* interstitial C near the interface of nitrided SiO2 on 4H-SiC(11-20), 0.9 Å into the 4H-SiC from interface 2, bonded to 1 O at charge +2, bonded to 1 N + 3 Si at charge -2: HISS (remark: one site in one model; not converged with the cell's size; its depth differs with its charge; the same calculation in HSE06 missed its lab check) transition level above valence band of 4H-SiC (+2/+1) 0.57 eV
* Rh(acac)(CO)2 adsorbed on Rh(211) precovered with 7.9 O per nm², 1.78 nm² cell, acac: acetylacetonate: r2SCAN+rVV10//rev-vdW-DF2 (remark: the same calculation in rev-vdW-DF2 missed its lab check on clean surfaces; the surface itself rearranges; the slab's lower magnetic state isn't used) adsorption energy (negative if bound) -2.02 eV
* baddeleyite (zirconia), substitutional Ru on the Zr site, charge -3, spin 1/2, about C1 symmetry, nucleus: O with 1 Ru at 1.98 Å and 2 Zr at 1.98 to 2.08 Å, 1.98 Å from the atom with the most spin: r2SCAN on HSE06 geometries (remark: this charge is never the stable one) quadrupole coupling eQVzz/h of ¹⁷O -2.14 MHz, net spin on the atom (in its Voronoi cell) 0.064 electrons
* zircon (ZrSiO4), defect pair of substitutional P on the Si site and substitutional F on the O site, charge -1, spin 1/2, about C1 symmetry, nucleus: Zr with 1 F at 2.10 Å and 7 O at 2.17 to 2.33 Å, 3.47 Å from the atom with the most spin: r2SCAN on HSE06 geometries (remark: hardly checked against measurements for such a metal; this charge is never the stable one; much of the isotropic part may be the PAW potential's error; the isotropic part is numerically unsure by about 3 MHz; the orbital term is left out, and may be large; the isotropic part lacks core polarization; in a test radical the isotropic part was over 25% off the all-electron value) isotropic ⁹¹Zr hyperfine coupling a 38.6 MHz